DFT results

| compound | symmetry | case | theory | remark | result |
|---|---|---|---|---|---|
| InGaPAs | P3m1 | (11-20) surface plane, 8.3 Å thick film | GGA-PBE | - | ionization energy 5.26 eV |
| Al4BAs5 | Cm | neutral As vacancy (site 2 of 5), 30-atom cell | GGA-PBE | doubtful | net spin moment of the cell 0.124 μB; largest spin moment on one atom 0.011 μB |
| ordered Sn₀.₅Si₀.₅O₂ | P-42₁m | tin-site indium, substituted fraction x = 1/4 | r2SCAN meta-GGA | - | largest spin moment on one atom 0.156 μB |
| ordered W₀.₅Mo₀.₅N | Pmm2 | - | RPBE | - | formation energy -0.05 eV/atom |